Simulation summary

With r2SCAN meta-GGA, we obtain for an O atom (bonded to 4 In; 3.45 Å from the defect) at an O vacancy holding one H (charge -1; as H on metal; the missing O was bonded to 1 In and 3 Zn; nearest metals Zn at 2.2 Å, Zn at 2.2 Å, Zn at 2.2 Å, In at 2.3 Å and Zn at 2.7 Å) in amorphous indium zinc oxide with an atomic In:Zn ratio of 1:1 (remark: not checked against measurements; a learned potential made the glass; it may ionize in a larger cell; metals trap two of the electrons, and in HSE06 such forms are almost never as stable as charge +1; without the cell's charged background, about 0.2 eV higher per unit of positive charge; with the core hole its sign may differ) an O 1s XPS binding energy shift (initial-state approximation) referenced to the mean of all O sites in the defect-free film of -0.13 eV and a ΔE_B(O 1s, initial state) with respect to the same site in the defect-free cell of 0.06 eV. Calculations on yttrium diffusion via vacancies in molybdenum disilicide (space group I4/mmm) (occupying the Mo lattice site, associated with a missing Mo atom) with optB86b-vdW on r2SCAN geometries (remark: the same calculation in r2SCAN missed its lab check; may not be converged with the cell's size; an upper bound) yield a diffusion activation energy at constant vacancy concentration of 5.12 eV. With RPBE//rev-vdW-DF2, we obtain for NH3 adsorbed on Ir(111) precovered with 1.9 (Cp) per nm² (1.61 nm² cell) (remark: the same calculation in rev-vdW-DF2 missed its lab check on clean surfaces; the layer has a lower arrangement that the search missed; the clean surface's cell may differ in width) a change in adsorption energy relative to the clean surface (positive = weaker binding) of 0.44 eV. Calculations on manganese incorporated on ruthenium sites at the Σ9 symmetric tilt GB (plane (221), rotation axis [1-10]) in CsCl-type RuAl (3.75 at/nm² of solute) with r2SCAN + Landauer transport (remark: this method missed its lab check on pure metals' clean boundaries; what a magnetic solute adds depends strongly on the functional; may not be converged) yield a solute contribution to the specific grain boundary resistance of 0.502 fΩ m², a resistance-area product of 1.35 fΩ m², a mean electron reflectivity of 65.1 % and a specific Landauer conductance (per unit area) of 0.4813 ×10¹⁵ S/m². Calculations on SiHMe3 adsorbed on hydroxylated bixbyite In2O3(111), with 3.4 bridging OH per nm² (coverage 0.56 × 10¹⁴ cm⁻², molecular state) with r2SCAN+rVV10 (remark: at best metastable, as a reacted form is lower in r2SCAN+rVV10) yield a shortest adsorbate-surface H(ads)···In(surf) contact (non-bonded) of 2.77 Å and a largest Si-H bond length change upon adsorption of 0.013 Å. Calculations on Sn on Zn's site in ZnTe (space group F-43m) (neutral, Sn relaxed off the site, like an interstitial beside a vacancy) with r2SCAN + T-matrix and Boltzmann transport (remark: this method missed its lab check) yield a phononic thermal conductivity at 300 K with 1 × 10¹⁷ defects per cubic centimeter of 18.1 W m⁻¹ K⁻¹, a κ_lat(300 K) at a defect concentration of 1×10¹⁸ cm⁻³ of 17.7 W m⁻¹ K⁻¹, a lattice thermal conductivity κ_l (300 K, 1e19 defects/cm³) of 15.3 W m⁻¹ K⁻¹, a lattice heat conductivity for 1 × 10²⁰ defects per cubic centimetre at 300 K of 8.25 W m⁻¹ K⁻¹ and a lattice part of the thermal conductivity at 300 K with 1 × 10²¹ defects per cm³ of 3.01 W m⁻¹ K⁻¹. With r2SCAN ΔSCF on r2SCAN+rVV10 geometries, we obtain for a surface Zn atom (bonded to 3 O, and to C of the adsorbate; 1.1 Å below the adsorbate-free surface's top heavy atom) beside intact adsorbed C2H4 on hydroxylated wurtzite ZnO(0001), with 5.6 bridging OH per nm² (coverage 0.92 per nm²) (remark: the slab has an unscreened polarization field; the slab's own field lowers the top's lines by roughly 0.2 eV against the substrate's; a bond of the surface opens) a ΔBE(Zn 2p3/2) vs. the substrate peak of -0.37 eV and an initial-state contribution to the substrate-referenced zinc 2p3/2 binding-energy shift of -0.11 eV. Calculations on a substitutional fluorine impurity (F_O) in an amorphous oxide of In and Zn in the atomic ratio 5:1 (fluoride-type F with nearest neighbors Zn and In at 2.07 and 2.18 Å, defect in the +1 state) with r2SCAN meta-GGA (remark: a learned potential made the glass; it settled at another place or with other bonds) yield a highest harmonic LVM wavenumber of the defect in a rigid host of 338 cm-1 and a Bader effective charge of that F of -0.80 e. With LDA on r2SCAN+rVV10 geometries, we obtain for an unsupported 6-cation-layer slab model of the (111) surface of cubic fluorite CeO2 (Fm-3m) (1×2 cell, bare faces, 2 gadolinium in place of cerium and 1 oxygen vacancy per 102 Å² cell, dopants in the middle layers) (remark: not checked against measurements) a solution energy (taking up bixbyite Gd2O3 and giving off fluorite CeO2) of 0.315 eV per Gd and an absolute difference in vacuum-level step between the doped and undoped films of 0.10 eV. Calculations on C on Si's site near the interface of SiO2 on 4H-SiC(1-100) (5.8 Å into the amorphous SiO2 from interface 1, at a site bonded to 4 O) with HSE06 hybrid DFT (remark: one site in one model; its depth differs with its charge) yield a net spin moment, q = +1 of 1 μB, a length of the shortest bond formed by the C atom, with O, charge state +1 of 1.264 Å, a Q(C) from IAO analysis, charge state +1 of 0.83 e and a Hirshfeld spin moment of the O atom carrying the most spin, charge state +1 of 0.87 μB. With DFT (PBEsol), we obtain for a single H adatom on Nb(110) (remark: not checked against measurements) an E_ad, free-atom reference (negative for exothermic adsorption) of -3.336 eV. Calculations on N on O's site next to Y on La's site in hexagonal La2O3 (space group P-3m1) (charge -1, on the O site with 6 La at 2.73 Å) with r2SCAN meta-GGA (remark: such values missed their lab check) yield an initial-state O 1s core-level binding energy shift relative to the pristine crystal for an atom 5.1 Å from the defect center of -0.18 eV. Calculations on the surface reaction SiH3Cl* → SiH3* + Cl* on silicon-terminated Mo3Si(110) precovered with 3.0 CO/nm² (1.35 nm² of surface per periodic cell) with RPBE//rev-vdW-DF2 (remark: not checked against measurements) yield a Δ_rE for separately adsorbed species of 0.11 eV. Calculations on tantalum diffusion via vacancies in AlOs (space group Pm-3m) (at an Al lattice site with a paired Al vacancy, rich limits bounded by the pure elements or by spontaneously forming vacancies, no competing compounds included) with r2SCAN meta-GGA (remark: this method missed its lab check; diffusion in real samples may be far faster) yield an Os-rich activation energy for diffusion via equilibrium vacancies of 7.44 eV and an Al-rich activation energy for diffusion via equilibrium vacancies of 8.33 eV. With DFT (PBEsol), we obtain for the band of the skeletal bend at N bonded to two C and Si (mixed with the motion of the slab's own bonds; the higher in wavenumber of 2 such; one mode per cell) at the reacting site after the step Hf(NEtMe)4 → Hf(NEtMe)3* + NEtMe* on p(2×2) buckled-dimer reconstruction of clean Si(100) (cell covering 1.2 square nanometres) (remark: not checked against measurements; the product may have lower forms; less sure, as it couples to atoms that were held) an out-of-plane IR intensity per cell of 0.5 km/mol. With r2SCAN meta-GGA, we obtain for a recoiling Se atom in WSe2 (2H polytype, bonded to 3 W, 150-atom cell at 0 K, at r2SCAN+rVV10's lattice, kicked along [0.8 -1 0.2 -0.14], 60° from pointing at a bonded neighbour, on a line that passes 1.5 Å from the Se atom 3.0 Å ahead, one trajectory after a recoil of 15.7 eV) (remark: not checked against measurements; may be off, as a trajectory didn't conserve energy well) a trajectory's peak potential energy above that of the defect-free crystal of 12.23 eV. With r2SCAN ΔSCF on r2SCAN+rVV10 geometries, we obtain for a C atom (in a molecule with no bond to the surface; bonded to 3 H and N; one of 4 alike) of intact adsorbed Hf(NEtMe)4 on (101) surface of α-cristobalite SiO2 bearing 2.4 trimethylsiloxy and 2.4 OH groups per square nanometer (at a coverage of 0.61/nm²) (remark: not checked against measurements; one of several forms of this termination) a core-level C 1s binding-energy shift relative to C bonded to 3 H and N in gaseous Hf(NEtMe)4, a mean over 4 such atoms of -0.86 eV, a ΔBE_initial(C 1s) vs. C bonded to 3 H and N in gas-phase Hf(NEtMe)4, 4-atom mean of -0.28 eV and a C 1s core-level shift, final-state (screening) term, referenced to the average over 4 C bound to 3 H and N in gaseous TEMAH of -0.58 eV. With r2SCAN-D4/SMD//B3LYP-D4, we obtain for Si–C bond cleavage by H3PO4 in the low-k organosilicate cluster model Si(OH)F2-CH3 in aqueous solution (extra explicit waters: 3, etchant: 1 M, mechanism: associative) (remark: this method missed its lab check; the change with temperature is unreliable) a log10(k_Eyring/s⁻¹) per bond at 80 °C with 1 mol/L etchant of -10.4 and a log10(k_Eyring/s⁻¹) per bond at 160 °C with 1 mol/L etchant of -8.2. Calculations on an excess Ru atom in non-crystalline WO3 (E_F = (E_VBM + E_CBM)/2) with HSE06 on r2SCAN geometries (remark: not checked against measurements; a learned potential made the glass) yield a most stable charge state of 3 e. Calculations on AlH2(acac) adsorbed on Al/Cu-terminated θ-CuAl2(101) (acac: acetylacetonate) with r2SCAN+rVV10//rev-vdW-DF2 (remark: the same calculation in rev-vdW-DF2 missed its lab check) yield a surface binding energy of the adsorbate, E_b (negative if bound) of -1.86 eV and a ΔE_f [Al(s), CH4(g), H2O(g), H2(g) reference] of 3.06 eV. With r2SCAN meta-GGA, we obtain for an O atom (bonded to 1 In, 1 Ga and 1 Zn; 3.84 Å from the defect) at an O vacancy with one H 3.5 Å away (charge -1; as H on metal; the missing O was bonded to 1 In, 1 Ga and 1 Zn; the metals nearest to the vacant site are Zn at 1.7 Å, In at 1.9 Å, In at 2.4 Å, Zn at 3.3 Å and In at 3.4 Å) in amorphous mixed oxide of indium, gallium and zinc in the atomic proportions 2:1:2 (remark: such values missed their lab check; a learned potential made the glass; it may ionize in a larger cell; metals trap two of the electrons, and in HSE06 such forms are almost never as stable as charge +1) a ¹⁷O quadrupolar coupling constant C_Q of 5.34 MHz and an electric field gradient asymmetry parameter of 0.38. Calculations on Sr/Nb co-substituted Pca2₁ ZrO2 (Sr on 6.25% of cation sites, Nb on 12.5% of cation sites) (zero external stress, one Zr26Nb4Sr2O64 SQS supercell, one domain, index 1 for the long axis and 3 for the polar axis, pointing along P relative to fluorite) with HSE06 hybrid DFT (remark: not checked against measurements) yield a stiffness tensor element c11 of 233 GPa, a stiffness tensor element c22 of 352 GPa, a stiffness tensor element c33 of 365 GPa, a stiffness tensor element c23 of 116 GPa, a stiffness tensor element c13 of 62 GPa and a stiffness tensor element c12 of 85 GPa. With r2SCAN+rVV10//rev-vdW-DF2, we obtain for the decomposition Al(CH3CH(CH2)CH3)3(a) → Al(CH3CH(CH2)CH3)2(a) + CH3CH(CH2)CH3(a) on pre-covered Al/Sc-terminated Al3Sc(111), 5.4 I nm⁻² (2.03 nm² of surface per periodic cell) (remark: the same calculation in rev-vdW-DF2 missed its lab check on clean surfaces' barriers; the saddle has no imaginary mode on a rigid slab) a forward activation barrier from the adsorbed reactant of 0.91 eV. With HSE06 hybrid DFT, we obtain for an indium substitutional on niobium (In_Nb) in B-niobium pentoxide (space group C2/c) an indium displacement from the lattice site in the 0 charge state of 0.11 Å.